First-principles data

compound  symmetry  system  theory  remark  result
Al<sub>2</sub>As<sub>2</sub>InN (11-20) surface  P3m1, no. 156  5.8-Å-thick slab  HSE06  -  EA 4.16 eV
K<sub>3</sub>Nb<sub>2</sub>BiO<sub>9</sub> (potassium niobium bismuth oxide)  P-3m1, no. 164  neutral Nb monovacancy (V<sub>Nb</sub>), 30-atom supercell, referenced to the pure elements  SCAN+rVV10  doubtful: it includes the strain energy of another functional's geometry  formation energy E<sub>f</sub> 17.46 eV
Y-Au-Cu-Zn compound Y<sub>4</sub>AuCu<sub>2</sub>Zn  R-3m, no. 166  (10-10) slab, 7.1-Å-thick slab  r2SCAN+SOC  -  electron work function 3.13 eV
NaTaN<sub>2</sub> (sodium tantalum nitride)  I-42d, no. 122  -  DD-RSH-CAM  -  computed widest DOS gap near the Fermi level E<sub>F</sub> 4.354 eV; computed energy gap between occupied and unoccupied states 4.354 eV
BaMg4Ge2Si  P4/mmm  neutral Ge interstitial, 32-atom cell, from the pure elements  HSE06  doubtful: it includes the strain energy of another functional's geometry  formation energy E<sub>f</sub> 1.50 eV
Fe3Sn  -  (10-10) film, about 9 Å thick, with Ge for the outermost Sn  r2SCAN  -  electron work function 4.59 eV
TaWN<sub>2</sub> (tantalum tungsten nitride)  Cmc2<sub>1</sub>, no. 36  (110) slab, 12.2-Å-thick slab  HISS  -  electronic DOS in a window of about ±0.2 eV centered on the Fermi energy 0.255 states/eV per atom
CdMg<sub>2</sub>S<sub>2</sub>Se  Cm, no. 8  -  AK13  -  direction-averaged hole mass m<sub>h</sub> (harmonic mean) 0.677 mₑ